DFT results

Compound & Space group & Method & Remark & E_form [eV/atom] \\
\hline
Al2InGaP3Sb & Amm2 & DFT (r2SCAN) & - & -0.5 \\
La6CoSn2 & P-62m & optB88-vdW & doubtful: it includes the strain energy of another functional's geometry & -0.5 \\
CsCaI3 & R-3c & PBEsol+D3 & doubtful: it includes the strain energy of another functional's geometry & -2.1 \\
PtCu2Al & C2/m & hybrid DFT (HSE06) & doubtful: it includes the strain energy of another functional's geometry & -0.5 \\